HISS predicts that barium at the hafnium position adjacent to tantalum at the hafnium position (Ba_Hf–Ta_Hf) in baddeleyite-type HfO₂ (net spin 0 μB at charge -1 and 1 μB at charge -2) (remark: such values missed their lab check) has an E_abs for electron photoemission to the conduction band from q = -2 (vertical) of 2.07 eV. r2SCAN+rVV10 predicts that a single F adatom on bare MgO(100) (remark: this method missed its lab check on barriers) has a lowest hopping diffusion barrier of 0.018 eV. DFT-PBEsol predicts that the band of the bend of OH bonded to Si (mixed with the motion of the slab's own bonds; Si-O stretch of OH bonded to Si; the 2nd highest in wavenumber of 3 such; one mode per cell) at the reacting site before the step O-H* + SiMe3(NEt2) → O-SiMe2(NEt2)* + CH4 on a-SiO₂ (4.1 OH/nm²) (1.5 nm² cell) (remark: not checked against measurements; one small patch, and a learned potential made the glass; less sure, as it couples to atoms that were held) has an integrated IR absorption intensity per cell, polarised along the surface normal of 55 km/mol. DFT-PBEsol predicts that wurtzite ZnO with Cd on 8.33% of the cation sites ((0001) film at -2% biaxial strain, one quasi-random Zn44Cd4O48 cell) (remark: not checked against measurements; the gap is narrow, which makes responses unsure) has an electromechanical coupling coefficient k_t² of 4.5 %. DFT-r2SCAN predicts that an O atom (bonded to 2 In and 1 Ga; 2.85 Å from the defect) at an O vacancy holding one H (charge +1; as H on metal; the missing O was bonded to 1 In, 1 Ga and 2 Zn; nearest metals Ga at 1.9 Å, Zn at 2.3 Å, In at 2.5 Å, Zn at 2.6 Å and Ga at 3.2 Å) in amorphous In-Ga-Zn-O (In:Ga:Zn = 3:2:1) (remark: not checked against measurements; a learned potential made the glass; includes a lasting rearrangement of the glass; without the cell's charged background, about 0.2 eV higher per unit of positive charge; with the core hole its sign may differ) has a ΔE_B(O 1s, initial state) with respect to the pristine-film O average of -0.28 eV and an initial-state contribution to the O 1s binding energy shift, referenced to the same atom with no defect present of 0.20 eV. PBE0-D3(BJ)//ωB97X-D3(BJ) predicts that the reactant complex of the gas-phase protolysis MoOCl3 + CH3CH(CH3)OH → MoO(CH3CH(CH3)O)Cl2 + HCl (doublet) (remark: not checked against measurements) has an enthalpy minus the summed enthalpies of the isolated reactants, all at 298 K of -106.3 kJ mol⁻¹. HISS predicts that nitrogen at the oxygen position adjacent to the hydrogen interstitial (N_O–Hᵢ) in β-Ga₂O₃ (C2/m, no. 12) (on the O site with 3 Ga neighbours at a mean 1.91 Å, net spin 1 μB at charge +3 and 0 μB at charge +2, in a metastable form at charge +2) (remark: the pair isn't bound at some charges; such values missed their lab check) has a vertical transition energy for radiative electron capture, initial charge state +3 of 1.21 eV and an E_abs for electron photoemission to the conduction band from q = +2 (vertical) of 4.81 eV. DFT-HSE06 predicts that germanium at the silicon position adjacent to phosphorus at the silicon position (Ge_Si–P_Si) in beta-Si₃N₄ (charge 0, spin 1/2, about C1 symmetry, nucleus: Si with 4 N at 1.74 Å, 4.52 Å from the atom with the most spin) (remark: this charge is never the stable one; the isotropic part lacks core polarization) has a ²⁹Si principal hyperfine coupling constant (smallest in magnitude) of -15.5 MHz, an intermediate-magnitude principal value of the ²⁹Si hyperfine tensor of -15.5 MHz and a ²⁹Si principal hyperfine coupling constant of largest magnitude of -18.3 MHz. rev-vdW-DF2 predicts that Al(N(CH3)2)I2 adsorbed on Al/Cu-terminated η2-CuAl(001) (axes b < c < a) has a maximum Al–I bond distance in the adsorbate of 2.72 Å. DFT-r2SCAN predicts that a Ga atom (bonded to 4 O; 3.88 Å from the defect) at an O vacancy (charge +2; the missing O was bonded to 3 Ga; nearest metals Ga at 2.0 Å, Ga at 2.1 Å, Ga at 2.7 Å, Ga at 2.7 Å and Zn at 3.2 Å) in amorphous Ga-Zn oxide (Ga:Zn = 5:1) (remark: such values missed their lab check; a learned potential made the glass) has a ⁷¹Ga quadrupole coupling constant (C_Q) of 17.4 MHz and an electric field gradient asymmetry parameter of 0.58. r2SCAN + T-matrix predicts that the silicon interstitial (Siᵢ) in α-Al₂O₃ (charge +4) (remark: not checked against measurements; the defect's scattering is probably a little low; a charged defect's resonance can depend on the cell's size) has a frequency of the lowest phonon-scattering resonance, sharp or broad, determined from scattering phase shifts of 6.2 THz. dielectric-dependent r2SCAN hybrid on r2SCAN geometries predicts that interstitial He at the C core of the Lomer edge dislocation in SiC (F-43m) (Burgers vector 1/2⟨110⟩, line along ⟨110⟩, glide plane (001), core structure: 5/7 ring, one defect per 12.3 Å of line) (remark: the same calculation in r2SCAN missed its lab check in Si; the crystal between the cell's cores is strongly sheared) has a dislocation binding energy of the defect with charge 0, positive if attractive of 1.49 eV.